Calculated properties

Crystal; Space group; Functional; Result
Zn2PdMg8; C2/m, no. 12; r2SCAN; volume 19 Å³ per atom
GaPt4Sr2Ge3; P-4m2, no. 115; r2SCAN; "quadrupole coupling size (Ga) 10.7 MHz; highest NQR line (Ga) 5.33 MHz"
Ca4LiB3N6; Im-3m, no. 229; r2SCAN; "gap slope with pressure 31.7 meV/GPa; calculated gap slope with log volume -2.90 eV; calculated least direct gap slope with log volume -4.55 eV; hydrostatic bulk modulus 91.5 GPa"
GaFe3Ta2; P63/mmc, no. 194; r2SCAN; states at Fermi level with spin-orbit coupling 0.64 per eV per atom
AuHgO2; P-1, no. 2; r2SCAN; volume 15 Å³ per atom
MgCd2O3; Cc; r2SCAN shifted to the HSE06 gap; "refractive index at 589 nm (along b) 2.30; refractive index at 589 nm (at 35° from a) 2.31; refractive index at 589 nm (at 53° from c) 2.33"
Al15Mg2Sr2; R-3m, no. 166; r2SCAN; resistivity times mean free path along worst axis 16.2 ×10⁻¹⁶ Ω m²
Zn2Ni4Ca3; C2/m, no. 12; r2SCAN; "plasma frequency 3.96 eV; rms Fermi velocity 4.89 ×10⁵ m/s; resistivity times mean free path 16.1 ×10⁻¹⁶ Ω m²; lowest plasma frequency 3.13 eV; highest plasma frequency 5.04 eV; resistivity times mean free path along best axis 10.8 ×10⁻¹⁶ Ω m²"
V2CSe; P63/mmc; r2SCAN; energy of formation -0.7 eV per atom
Pd2InGa; P63/mmc; r2SCAN; "interband ε2 (3 eV) 14; interband ε2 (5 eV) 6.1"
C6H10N2O4; Ibam; r2SCAN+rVV10; "field gradient Vzz (N) -0.103 ×10²¹ V/m²; field gradient's asymmetry (N) 0.65; quadrupole coupling size (N) 0.051 MHz; highest NQR line (N) 0.046 MHz"
IrCuCa2O6; P-1, no. 2; r2SCAN+U; "mean Bader basin volume (Ca) 11.2 Å³; mean Bader basin volume (Cu) 9.1 Å³; mean Bader basin volume (Ir) 10.5 Å³; mean Bader basin volume (O) 12.2 Å³"